According to r2SCAN meta-GGA, Mn on Mo's site at the top of the slip by 1/2[1-11] on (110) in Mo (Im-3m) has a Bader charge of Mn (on the site nearest the fault plane) of 0.22 e, a distance from Mn to its nearest atom (on the site nearest the fault plane) of 2.704 Å, a Bader charge of Mn (far from the fault) of 0.26 e, a distance from Mn to its nearest atom (far from the fault) of 2.745 Å and a relaxation volume (far from the fault) of -1.7 Å³.

At the r2SCAN+rVV10 level, one manganese atom on free-standing graphene with a double vacancy whose 4 edge atoms are replaced by nitrogen (in its adsorbed configuration) shows a Bader charge of Mn of 1.48 e, a Hirshfeld moment of Mn of 3.18 μB, a net spin moment of 3 μB and a shortest Mn-N distance of 1.90 Å.

According to r2SCAN meta-GGA, the point defect $\mathrm{Mn_{Al}}$ in RuAl (Pm$\bar{3}$m) has a Bader charge of Mn of 0.73 e, a magnetic moment of Mn of 2.98 μB, a relaxation volume of -0.3 Å³, a shortest Mn-Ru distance of 2.57 Å and a shortest Mn-Al distance of 2.98 Å.

According to r2SCAN+rVV10, single Mn atom on unsupported 1H-phase MoSe$_2$ monolayer with one substitutional O at an upper-face Se site (adsorption geometry, approach from the underside) has a Bader charge of Mn of 0.72 e, a Hirshfeld moment of Mn of 5.31 μB, a net spin moment of 5 μB and a shortest Mn-Se distance of 2.60 Å.